Simulation summary

We ran MACE-MPA-0 (machine-learned potential) on Zr8AgAuGa2 [P422] and found that its formation energy is -0.3 eV per atom.